When Co4Al2InGe (space group Pmmm) is calculated with PBEsol+SOC (remark: doubtful: it includes the strain energy of another functional's geometry), the energy of mixing from Co4Al3Ge and Co4In3Ge in the Pmmm structure is 34.28 meV/atom.